First-principles data

Compound  Space group  Case  Method  Remark  Result
CsPH  No. 12  -  DFT (r2SCAN)  -  density 3.301 g/cm^3; nearest-neighbor distance averaged over all atoms 1.973 angstrom; cell parameter a 11.67 angstrom; unit-cell parameter b 5.561 angstrom; lattice parameter c 5.113 angstrom; conventional-cell β 90.92 deg
CdZn2STe2  No. 21  +2% biaxial strain in the (001) plane, other dimensions held  HSE12  -  theoretical lowest direct bandgap 1.025 eV
AlPTe2Se2  P1  -  DFT-PBEsol  -  E_form -0.18 eV per atom
MnTiCl6  No. 148  -  PBEsol+DMFT  -  largest paramagnetic-state d-shell local moment at long times 4.849 μB; largest unscreened (instantaneous) d-shell local moment 4.864 μB
Y2S2Se  C2  -  DFT-PBEsol  -  electron effective mass 0.43 m0
Zr4Ti4Ag3Hg  No. 107  -  rVV10  -  volume 19.8 Å3/atom
Tl-2212 (Ba2CaCu2Tl2O8)  -  at 16 GPa  DFT-PBEsol  -  near-Fermi-level density of states (DOS, window half-width ≈ 0.4 eV) 0.154 states/eV per atom
La3CuTiSe7  P63  -  DFT-PBEsol  -  E_form -1.57 eV per atom
ordered Ta0.5Nb0.5  No. 141  -  r2SCAN+SOC  -  volume 18.0 Å3/atom
V3WC4  No. 123  -  DFT-PBEsol  doubtful  Hill shear modulus 227.1 GPa; modulus of elasticity (Hill average) 557.8 GPa; C33 764.0 GPa; Hill-averaged Poisson ratio 0.228; longitudinal wave speed c_L in a polycrystal 8.611 km/s; transverse acoustic velocity v_T in polycrystalline form 5.111 km/s
In2Al4P3Bi3  No. 156  -  WC  -  near-Fermi-level density of states (DOS, window half-width ≈ 0.4 eV) 0.160 states/eV per atom
ordered VMo0.5W0.5S4  No. 25  -  HSE06+D3(BJ)  -  near-Fermi-level density of states (DOS, window half-width ≈ 0.4 eV) 0.304 states/eV per atom
SnHfMoS6  No. 156  at 2 GPa  optB86b-vdW  -  near-Fermi-level density of states (DOS, window half-width ≈ 0.2 eV) 0.209 states/eV per atom
La4Au3Pb  No. 25  -  DFT (r2SCAN)  -  density 9.560 g/cm^3; nearest-neighbor distance averaged over all atoms 3.144 angstrom; cell parameter a 4.239 angstrom; unit-cell parameter b 4.780 angstrom; lattice parameter c 11.61 angstrom; average distance from the Pb site to its 9 nearest neighbors 3.288 angstrom
Ru5RhPt2  No. 156  +1.5% uniaxial strain along [11-20]  DFT-PBEsol  -  near-Fermi-level density of states (DOS, window half-width ≈ 0.2 eV) 1.022 states/eV per atom; strain energy per atom 3.804 meV/atom; stress along the uniaxial loading direction (positive for tension) 5.977 GPa
SrNiPdGeSi  Pma2  -  hybrid DFT (HSE06)  -  near-Fermi-level density of states (DOS, window half-width ≈ 0.4 eV) 0.388 states/eV per atom